[r2SCAN] a-InGaZnO₄, O atom (bonded to 1 Ga and 2 Zn; 2.85 Å from the defect) at interstitial H (charge +1; as a hydroxyl; nearest metals Zn at 2.3 Å, Zn at 2.4 Å, Zn at 2.5 Å, In at 2.5 Å and In at 2.7 Å) (remark: such values missed their lab check; a learned potential made the glass): quadrupole coupling C_Q of ¹⁷O = -4.54 MHz, field-gradient asymmetry η = 0.50
[HSE06 ΔSCF on r2SCAN+rVV10 geometries] fluorinated monoclinic HfO2(-111), with 18.3 F per nm², C atom (bonded to 3 H and N; one of 2 alike) of intact adsorbed SiMe3(NMe2), coverage 0.76 per nm² (remark: its lab check passed, but had no case like this; the surface is metastable, as it has a lower form; a bond of the surface opens): core-level C 1s binding energy (from the vacuum level of the adsorbate-free surface, calibrated to one measured line) = 292.79 eV